Calculated properties

Q: What does PBEsol give for ScTiAg4 (P4/mmm) (on the lattice of ScTiCu4)?
A: The mean nearest-neighbour (NN) spacing is 2.626 Å and the d_avg (Ag site to first-shell neighbours) is 2.737 Å.

Q: What does r2SCAN give for TaCo (P4/mmm) (on the lattice of TaPd)?
A: The mean nearest-neighbour (NN) spacing is 2.798 Å and the mean bond length between the Co site and its 12 nearest neighbours is 2.832 Å.

Task: estimate the r2SCAN result for orthorhombic BaO8Sr3 (Pmm2) (applied [001]–[100] shear of +2.25%).
Answer: mean nearest-neighbour (NN) spacing 1.845 Å, min. O–1NN distance 1.498 Å and d_max from O to its first coordination shell 1.515 Å

Task: estimate the HSE06+D3 result for Sc2BiSbSe6 (Cm) (+4.5% shear strain between [001] and [010]).
Answer: mean nearest-neighbour (NN) spacing 2.687 Å, min. Sc–1NN distance 2.615 Å and d_max from Sc to its first coordination shell 2.885 Å

Q: What does HSE06 give for tetragonal AgAl2LiSe4 (I-4) (in the LiAgGa2Se4 lattice)?
A: The mean nearest-neighbour (NN) spacing is 2.460 Å and the mean bond length between the Al site and its 4 nearest neighbours is 2.403 Å.

Q: What does HSE06 give for a nanosheet of SeSn2Te (strained +2% along both in-plane axes)?
A: The mean nearest-neighbour (NN) spacing is 2.779 Å, the distance between the outermost atomic planes is 2.844 Å, the min. Te–1NN distance is 2.897 Å and the d_max from Te to its first coordination shell is 3.469 Å.

Q: What does HSE06 give for alpha-NbO2 (applied [001]–[110] shear of +3.6%)?
A: The mean nearest-neighbour (NN) spacing is 1.946 Å, the min. Nb–1NN distance is 1.909 Å and the d_max from Nb to its first coordination shell is 2.186 Å.

Task: estimate the r2SCAN result for monoclinic Ba2O5Y2 (P2_1/c) (in the Ba2Bi2O5 lattice).
Answer: mean nearest-neighbour (NN) spacing 2.348 Å and mean bond length between the Y site and its 4 nearest neighbours 2.254 Å

Task: estimate the r2SCAN result for rhombohedral As3Ga6InN4 (R3m) ((0001)-plane biaxial strain: +1%, cell clamped out of plane).
Answer: mean nearest-neighbour (NN) spacing 2.078 Å, min. As–1NN distance 2.339 Å and d_max from As to its first coordination shell 2.638 Å

Q: What does rev-vdW-DF2 give for trigonal S2Se2SnV (P-3m1) (in the NbSnS2Se2 lattice)?
A: The mean nearest-neighbour (NN) spacing is 2.556 Å and the mean bond length between the V site and its 6 nearest neighbours is 2.541 Å.

Task: estimate the HSE06 result for α-O2Te (P4_12_12) ((001) in-plane biaxial strain of +3%) (remark: doubtful: two programs disagree under PBEsol).
Answer: mean nearest-neighbour (NN) spacing 1.865 Å and min. O–1NN distance 1.865 Å

Q: What does r2SCAN give for orthorhombic Al3As3Ga4N4 (Imm2) (in the Al3Ga4N4P3 lattice)?
A: The mean nearest-neighbour (NN) spacing is 2.079 Å and the mean bond length between the As site and its 4 nearest neighbours is 2.321 Å.

Q: What does PBEsol give for monoclinic CoGe4Ni2Pd (Pm) (in the CoPt2PdGe4 lattice)?
A: The mean nearest-neighbour (NN) spacing is 2.405 Å and the mean bond length between the Ni site and its 10 nearest neighbours is 2.676 Å.

Q: What does r2SCAN give for tetragonal BaCuMg (P4/nmm) ((001)-plane biaxial strain: +2%, cell clamped out of plane)?
A: The mean nearest-neighbour (NN) spacing is 2.975 Å, the min. Mg–1NN distance is 2.740 Å and the d_max from Mg to its first coordination shell is 3.140 Å.

Q: What does r²SCAN+rVV10 give for trigonal Pb2S5Se3W2 (P3m1) (in the W2Sn2S5Se3 lattice) (remark: doubtful: a control may not isolate what it is meant to, or may not be quite as described)?
A: The mean nearest-neighbour (NN) spacing is 2.595 Å and the mean bond length between the Pb site and its 6 nearest neighbours is 2.820 Å.

Q: What does r2SCAN give for CrB3 (R-3m) (on the lattice of WB3)?
A: The mean nearest-neighbour (NN) spacing is 1.867 Å and the mean bond length between the Cr site and its 12 nearest neighbours is 2.333 Å.

Q: What does PBEsol give for monoclinic CrN2W (Cm) ((001)-plane biaxial strain: -2.25%, cell clamped out of plane)?
A: The mean nearest-neighbour (NN) spacing is 2.061 Å, the min. N–1NN distance is 2.047 Å and the d_max from N to its first coordination shell is 2.105 Å.

Task: estimate the HSE06 result for Pb3STe2 (Immm) (+3% biaxial strain in the (010) plane, other dimensions held).
Answer: mean nearest-neighbour (NN) spacing 3.146 Å, min. Pb–1NN distance 3.094 Å and d_max from Pb to its first coordination shell 3.374 Å

Task: estimate the r2SCAN result for MgAu5Ag2 (I4/mmm) (+1.5% biaxial strain in the (100) plane, other dimensions held).
Answer: mean nearest-neighbour (NN) spacing 2.903 Å, min. Ag–1NN distance 2.903 Å and d_max from Ag to its first coordination shell 3.008 Å

Q: What does r2SCAN give for Magnéli phase O17V9 ((001) in-plane biaxial strain of -0.75%) (remark: doubtful: the cells may differ in a second way, such as a distortion that only some of them made, so their differences needn't come from the stated change)?
A: The mean nearest-neighbour (NN) spacing is 1.849 Å, the min. O–1NN distance is 1.724 Å and the d_max from O to its first coordination shell is 2.147 Å.

Task: estimate the r2SCAN result for orthorhombic Sc6SeTe (Amm2) ((001)-plane biaxial strain: +3%, cell clamped out of plane).
Answer: mean nearest-neighbour (NN) spacing 2.900 Å, min. Sc–1NN distance 2.828 Å and d_max from Sc to its first coordination shell 3.471 Å

Task: estimate the r2SCAN result for tetragonal Ga2STe (P4/mmm) (in the Al2TeS lattice).
Answer: mean nearest-neighbour (NN) spacing 2.768 Å and mean bond length between the Ga site and its 6 nearest neighbours 2.779 Å

Q: What does r2SCAN give for triclinic Ag2AuBr2I3 (P-1) (in the K2AuI3Br2 lattice)?
A: The mean nearest-neighbour (NN) spacing is 2.649 Å and the mean bond length between the Ag site and its 8 nearest neighbours is 3.240 Å.

Q: What does r²SCAN+rVV10 give for InSbSe2 (R3m) (on the lattice of InSbS2)?
A: The mean nearest-neighbour (NN) spacing is 2.874 Å and the d_avg (Se site to first-shell neighbours) is 2.894 Å.

Q: What does r²SCAN+rVV10 give for trigonal Pt3Se5Te3Zr (P3m1) (applied [11-20]–[1-100] shear of +1.5%)?
A: The mean nearest-neighbour (NN) spacing is 2.630 Å, the min. Se–1NN distance is 2.530 Å and the d_max from Se to its first coordination shell is 2.570 Å.

Q: What does r2SCAN give for rhombohedral Bi2O6PtSn (R3) (in the PtIn2SnO6 lattice)?
A: The mean nearest-neighbour (NN) spacing is 2.102 Å and the mean bond length between the Bi site and its 6 nearest neighbours is 2.357 Å.

Task: estimate the PBEsol result for tetragonal Al2CuGaRu2 (I4/mmm) (in the Fe2CuAl2Ga lattice).
Answer: mean nearest-neighbour (NN) spacing 2.467 Å and mean bond length between the Ru site and its 14 nearest neighbours 2.663 Å

Q: What does r2SCAN give for rhombohedral MgS4Sn3 (R-3m) (in the MgPb3S4 lattice)?
A: The mean nearest-neighbour (NN) spacing is 2.867 Å and the mean bond length between the Sn site and its 6 nearest neighbours is 2.952 Å.

Task: estimate the r²SCAN+D3(BJ) result for rhombohedral MoS2Se2V (R3m) ((0001)-plane biaxial strain: -2.4%, cell clamped out of plane).
Answer: mean nearest-neighbour (NN) spacing 2.399 Å, min. S–1NN distance 2.324 Å and d_max from S to its first coordination shell 2.387 Å

Task: estimate the r2SCAN result for CdHg4STe4 (Imm2) (on the lattice of MgHg4STe4).
Answer: mean nearest-neighbour (NN) spacing 2.752 Å and mean bond length between the Cd site and its 4 nearest neighbours 2.702 Å

Task: estimate the HSE06 result for corundum-type In2S3 (uniaxially strained by +1% along [11-20], zero transverse strain).
Answer: mean nearest-neighbour (NN) spacing 2.566 Å, min. In–1NN distance 2.563 Å and d_max from In to its first coordination shell 2.725 Å

Task: estimate the r2SCAN result for GeMnO3 ilmenite ((0001)-plane biaxial strain: -1.5%, cell clamped out of plane).
Answer: mean nearest-neighbour (NN) spacing 1.901 Å, min. Mn–1NN distance 2.063 Å and d_max from Mn to its first coordination shell 2.294 Å